[r²SCAN] low-density amorphous structure of InGaZnO4 at 5.24 grams per cubic centimetre, H atom (neighbours Ga at 1.65 Å (which has 3 O), Zn at 1.76 Å (3 O); nearest O at 2.56 and 2.62 Å) at an O vacancy holding one H (charge -1; as H on metal; the missing O was bonded to 1 In, 1 Ga and 1 Zn; nearest metals Ga at 1.8 Å, Zn at 2.1 Å, In at 2.3 Å, Zn at 2.9 Å and Zn at 3.2 Å) (remark: such values missed their lab check, which had only other elements; a learned potential made the glass; it may ionize in a larger cell; metals trap two of the electrons, and in HSE06 such forms are almost never as stable as charge +1): ²H quadrupole coupling C_Q (eQV_zz/h) = 0.080 MHz, asymmetry parameter η of the electric field gradient tensor = 0.18
[a collision-limit estimate on r2SCAN-D4//PBE0-D3(BJ) with Lindemann falloff] gas-phase reaction Al(CH3CH(CH3)O)(N(CH3)2)2 → Al(N(CH3)2)2 + CH3CH(CH3)O (remark: not checked against measurements): log₁₀ k_ub (s⁻¹), upper bound at T = 300 °C and p(N2) = 100 Pa = -21.5
[HSE] a Si vacancy near the interface of SiO2 on Si(001) (model 3), 3.3 Å into the Si from interface 2, at a site bonded to 4 Si (remark: one site in one model; one charge is only metastable; the defect moves or rebonds away from this site; a nearby site is lower; this method missed its lab check): ΔQ (+2/+1) = 2.3 amu^½ Å
[RPBE on r2SCAN+rVV10 geometries] single K atom on free-standing ML 1H-WS2 with one empty S column (remark: not checked against measurements): energy barrier for passing through the monolayer from the landing site = 9.76 eV